Simulation summary

1. AuBi2Y (No. 123), neutral gold antisite on the yttrium site (Au_Y), 32-atom supercell: r²SCAN mean outward shift of the defect site's first shell of neighbours -0.044 Å, largest shift of a host atom 0.223 Å
2. CrN4V2W (No. 187), neutral tungsten antisite on the chromium site (W_Cr), 32-atom supercell: r²SCAN mean outward shift of the defect site's first shell of neighbours 0.028 Å, largest shift of a host atom 0.055 Å
3. Cd4HgMgS6 (No. 8), neutral sulfur-site vacancy (V_S) (site 6 of 6), 36-atom supercell: HSE mean outward shift of the defect site's first shell of neighbours -0.278 Å, largest shift of a host atom 0.555 Å
4. C3Ge4Si7 (No. 8), neutral silicon-site vacancy (V_Si) (site 7 of 7), 42-atom supercell: r²SCAN (remark: doubtful: the result may have an error that comes from the set-up or the analysis) mean outward shift of the defect site's first shell of neighbours 0.383 Å
5. Al3CuNiPdZr3 (No. 174), neutral nickel antisite on the zirconium site (Ni_Zr), 27-atom supercell: r²SCAN mean outward shift of the defect site's first shell of neighbours -0.066 Å, largest shift of a host atom 0.182 Å
6. Ta2W3 (No. 166), neutral tungsten-site vacancy (V_W) (next to 4 Ta and 4 W), 35-atom supercell: r²SCAN mean outward shift of the defect site's first shell of neighbours -0.051 Å, largest shift of a host atom 0.082 Å
7. ordered AlAs0.5Sb0.5 (No. 26), neutral arsenic-site vacancy (V_As), 64-atom supercell: GGA-PBEsol mean outward shift of the defect site's first shell of neighbours -0.416 Å, largest shift of a host atom 0.644 Å
8. Cd3Hg3S5Te (No. 156), neutral cadmium antisite on the mercury site (Cd_Hg) (site 1 of 3), 36-atom supercell: r²SCAN mean outward shift of the defect site's first shell of neighbours -0.020 Å, largest shift of a host atom 0.029 Å